Simulation summary

Q: What does PBEsol+DMFT at 1200 K with a fixed double counting give for Co5Y in #191 (double counting: fixed, kelvin: 1200)?
A: The magnetic ions' share of the states at the poorer edge of the gap by DMFT, taken as 0 if there is no gap or a wide band sets it is 0.0 %.

Task: estimate the DFT (r2SCAN) result for AsBaGeRh2 in #107.
Answer: calculated band gap 0.00 eV

Task: estimate the r2SCAN+rVV10 result for PbMg2Se3 in P-3m1.
Answer: bulk modulus 63 GPa

Task: estimate the PET-MAD, anharmonic (SCPH), on a structure that the potential relaxed and DFT didn't result for CaNi5Si3 in Cmcm (temperature: 300).
Answer: lowest static frequency in the superlattice at 300 K by SCPH in a learned potential 52 cm⁻¹, static frequency of the softest mode that doubles the cell at 300 K by SCPH in a learned potential 64 cm⁻¹, anharmonicity σ at 300 K by SCPH in a learned potential 0.20, vibrational free energy at 300 K by SCPH in a learned potential 8.5 meV per atom and temperature from which it is stable by SCPH in a learned potential 0.0 K

Task: estimate the DFT (r2SCAN) result for Fe2Na3O6 in #12.
Answer: density 3.83 g/cm³, energy above competing phases 38 meV/atom and cohesive energy 4.26 eV/atom

Q: What does DFT (r2SCAN) give for As3RbSi3 in #10?
A: The density is 3.34 g/cm³ and the cohesive energy is 3.66 eV/atom.

Q: What does DFT (r2SCAN) give for BaRhPd4As3 in Cmcm?
A: The density is 8.81 g/cm³, the energy above competing phases is 5 meV/atom, the cohesive energy is 4.29 eV/atom and the states at Fermi level is 0.51 per eV per atom.

Task: estimate the a learned potential, which relaxed it where DFT didn't result for Li2Lu2FeO5 in P21/m.
Answer: volume, as a learned potential alone relaxes it 11.06 Å³ per atom, formation energy, as a learned potential alone relaxes it -2.900 eV per atom and energy above rivals, as a learned potential alone relaxes it 67 meV per atom

Task: estimate the DFT (r2SCAN) result for Co3LaSi2 in #74.
Answer: density 7.30 g/cm³, energy above competing phases 37 meV/atom, cohesive energy 5.08 eV/atom and states at Fermi level 0.24 per eV per atom

Task: estimate the DFT (r2SCAN) result for Al8GdMn4 in #139 (remark: the magnetic order is undecided).
Answer: largest atomic moment 7.23 μB, magnetisation 0.22 T, size of the spin polarisation at Fermi level 46 % and lead of parallel spins over the best other order -33 meV per magnetic atom

Task: estimate the DFT (r2SCAN) result for H10Li3Ni2 in #69.
Answer: volume 8.3 Å³ per atom

Q: What does DFT (r2SCAN) give for LiMnPdAs in Cmme?
A: The density is 7.02 g/cm³, the cohesive energy is 3.41 eV/atom and the states at Fermi level is 0.05 per eV per atom.

Q: What does r2SCAN+U give for CrHO4V in #7?
A: The net moment is 0.57 μB per atom.

Task: estimate the DFT (r2SCAN) result for CuF4Zn in #14.
Answer: calculated least direct gap 1.45 eV

Task: estimate the r2SCAN+rVV10 result for HfNbSe4 in R3m.
Answer: energy of formation -1.24 eV per atom

Q: What does DFT (r2SCAN) give for Ca2Mo3O8 in P63mc?
A: The energy of formation is -2.51 eV per atom.